AlGaS2Te (Cm) | BEEF-vdW | cell volume per atom: 25.9 Å³ per atom
SnNiLaLi (F-43m) | GGA-PBEsol | cell volume per atom: 18.8 Å³ per atom
Ti3VZnAlC2 (Cm) | MACE-MPA-0 (machine-learned potential) | cell volume per atom: 13.4 Å³ per atom
Zn3AgRh2 (P4/mmm) | r2SCAN meta-GGA | cell volume per atom: 14.0 Å³ per atom
Zr3Ni4As2Sb2 (I-42m) | HSE06 hybrid DFT | cell volume per atom: 18.5 Å³ per atom
AuCaBa2 (R3m) | GGA-PBEsol | cell volume per atom: 44.5 Å³ per atom
InRh4Hf3 (C2/m) | PET-OMAD-S (machine-learned potential) | cell volume per atom: 16.7 Å³ per atom
Bi2Sn3In3Cu4 (Cm) | GGA-PBEsol | cell volume per atom: 22.2 Å³ per atom
Ni4Zr3Si4 (Immm) | PET-OMat-S (machine-learned potential) | cell volume per atom: 14.4 Å³ per atom
PbTaNbV2O11 (R3m) | HSE06 hybrid DFT | cell volume per atom: 15.4 Å³ per atom
AgPdCaBa (C2) | HSE06 hybrid DFT | cell volume per atom: 29.9 Å³ per atom
BaBF5 (Pmn21) | r2SCAN meta-GGA | cell volume per atom: 13.6 Å³ per atom
Mo2NbTiN4 (P-6m2) | r2SCAN meta-GGA | cell volume per atom: 10.1 Å³ per atom
Y2Cu3AlGa (Cm) | HSE06 hybrid DFT | cell volume per atom: 18.5 Å³ per atom
WYO4 (Cmmm) | MACE-MPA-0 (machine-learned potential) | cell volume per atom: 13.6 Å³ per atom
Sc2S3 (Fddd) | PET-MAD-S 1.6 (machine-learned potential) | cell volume per atom: 21.4 Å³ per atom